Calculated properties

Measurements on unstrained FePd (CuAu (L1_0) type, ordered, P4/mmm) find an ordered moment of 2.9 μB (for Fe, extrapolated to 0 K, neutron diffraction and magnetization). When FePd (R-3m) (-3% biaxial strain in the (10-10) plane) is calculated with r2SCAN, the DOS within ~0.2 eV of EF is 0.851 states/eV per atom, the average Fermi velocity is 4.003 10⁵ m/s, the spin polarization ratio near the Fermi energy is -70.02 % and the maximum spin magnetic moment on a single atom is 3.160 Bohr magnetons.